{"formula": "NbAs", "sg": "I41md", "case": "free-standing 0.69 nm thick (100) film, 4 atomic layers, with 2.4 O atoms/nm² adsorbed in an ordered layer on the top face, 300 K, current along [010]", "xc": "RPBE on rescaled r2SCAN geometries", "remark": "not checked against measurements; a slightly lower magnetic state may exist", "ballistic electrical conductance per unit transverse length [G₀/nm]": 2.64, "Sharvin conductance per unit area [×10¹⁵ S/m²]": 0.292, "ballistic conductance per area normalized to the bulk value": 5.47, "conductivity relative to bulk at the same constant relaxation time": 2.20}
{"formula": "tetragonal WSi₂", "sg": "I4/mmm", "case": "freestanding 1.14 nm thick membrane with (110) surface orientation, made, thickness: 5 atomic layers, top-side adsorbate: ordered H at 5.6 atoms/nm², temperature: 300 K, transport direction: [11̄0]", "xc": "PBEsol on rescaled r2SCAN geometries", "remark": "not checked against measurements", "ballistic electrical conductance per unit width with a rigid -0.2 eV shift of the Fermi level [G₀/nm]": 7.43, "ballistic electrical conductance per unit width with a rigid -0.1 eV shift of the Fermi level [G₀/nm]": 6.62, "ballistic electrical conductance per unit width with a rigid +0.1 eV shift of the Fermi level [G₀/nm]": 6.94, "ballistic electrical conductance per unit width with a rigid +0.2 eV shift of the Fermi level [G₀/nm]": 6.75}